First-principles data

MACE-MPA-0+D3(BJ) (machine-learned potential) run on Rb2CdZn2O4 (C2/m) finished: G_VRH = 18.14 GPa, Young's modulus E in the Hill approximation = 48.78 GPa, ν_H = 0.344, longitudinal wave velocity of the polycrystalline aggregate = 3.744 km s⁻¹, polycrystalline shear wave velocity = 1.823 km s⁻¹, Debye temperature (elastic) = 241.2 K
SevenNet-l3i5 (machine-learned potential) run on NbTiMo4 (Cmm2) finished: G_VRH = 38.52 GPa, Young's modulus E in the Hill approximation = 109.0 GPa, ν_H = 0.414, longitudinal wave velocity of the polycrystalline aggregate = 5.423 km s⁻¹, polycrystalline shear wave velocity = 2.074 km s⁻¹, Debye temperature (elastic) = 276.7 K
PBEsol run on Na4AuIBrCl (P2/m) finished: G_VRH = 10.78 GPa, Young's modulus E in the Hill approximation = 27.52 GPa, maximum phonon frequency at Γ (simulation cell) = 195.6 cm⁻¹, ΔH_mix relative to Na4AuBr2Cl (P2/m) and Na4AuI2Cl (P2/m) = -2.818 meV per atom, ν_H = 0.277, longitudinal wave velocity of the polycrystalline aggregate = 2.906 km s⁻¹
SevenNet-l3i5 (machine-learned potential) run on Ta2CB (P-3m1) finished: G_VRH = 111.0 GPa, Young's modulus E in the Hill approximation = 287.3 GPa, elastic stiffness coefficient c11 = 333.2 GPa, elastic stiffness coefficient c12 = 132.6 GPa, elastic stiffness coefficient c13 = 184.3 GPa, elastic stiffness coefficient c33 = 485.9 GPa
MACE-MPA-0 (machine-learned potential) run on BaPdO3 (P63mc) finished: G_VRH = 28.34 GPa, Young's modulus E in the Hill approximation = 73.76 GPa, elastic stiffness coefficient c11 = 105.1 GPa, elastic stiffness coefficient c12 = 40.29 GPa, elastic stiffness coefficient c13 = 27.94 GPa, elastic stiffness coefficient c33 = 160.2 GPa
PET-OMat-S (machine-learned potential) run on NbW2AlN4 (P3m1) (remark: doubtful: the cell is unstable against strain in DFT) finished: G_VRH = 34.38 GPa, Young's modulus E in the Hill approximation = 98.37 GPa, elastic stiffness coefficient c11 = 285.2 GPa, elastic stiffness coefficient c12 = 187.4 GPa, elastic stiffness coefficient c13 = 185.2 GPa, elastic stiffness coefficient c33 = 512.4 GPa
PET-OMat-S (machine-learned potential) run on In6Al2N5As3 (Cm) finished: G_VRH = 35.47 GPa, Young's modulus E in the Hill approximation = 93.95 GPa, ν_H = 0.325, longitudinal wave velocity of the polycrystalline aggregate = 4.843 km s⁻¹, polycrystalline shear wave velocity = 2.468 km s⁻¹, Debye temperature (elastic) = 311.3 K
PET-OMat-S+D3(BJ) (machine-learned potential) run on SrCdAsI (R-3m) finished: G_VRH = 13.50 GPa, Young's modulus E in the Hill approximation = 34.19 GPa, elastic stiffness coefficient c11 = 57.26 GPa, elastic stiffness coefficient c12 = 18.22 GPa, elastic stiffness coefficient c13 = 11.86 GPa, elastic stiffness coefficient c33 = 31.84 GPa
PBEsol run on SnSSe (I212121) finished: G_VRH = 7.31 GPa, Young's modulus E in the Hill approximation = 18.57 GPa, ν_H = 0.269, longitudinal wave velocity of the polycrystalline aggregate = 2.297 km s⁻¹, polycrystalline shear wave velocity = 1.291 km s⁻¹
PET-MAD-S 1.6 (machine-learned potential) run on BaAuGa2Al (I-4m2) finished: G_VRH = 30.00 GPa, Young's modulus E in the Hill approximation = 76.86 GPa, elastic stiffness coefficient c11 = 106.2 GPa, elastic stiffness coefficient c12 = 19.73 GPa, elastic stiffness coefficient c13 = 45.67 GPa, elastic stiffness coefficient c33 = 93.25 GPa
PET-OMat-S (machine-learned potential) run on K3Rh3Te5Se (Cm) finished: G_VRH = 20.46 GPa, Young's modulus E in the Hill approximation = 52.52 GPa, maximum phonon frequency at Γ (simulation cell) = 198.4 cm⁻¹, ΔH_mix relative to KRhSe2 (R-3m) and KRhTe2 (R-3m) = 10.91 meV per atom, ν_H = 0.284, longitudinal wave velocity of the polycrystalline aggregate = 3.458 km s⁻¹
PET-MAD-S 1.6 (machine-learned potential) run on W6PtAl (Pm-3) finished: G_VRH = 136.6 GPa, Young's modulus E in the Hill approximation = 344.4 GPa, elastic stiffness coefficient c11 = 511.9 GPa, elastic stiffness coefficient c12 = 103.6 GPa, elastic stiffness coefficient c44 = 103.8 GPa, ν_H = 0.261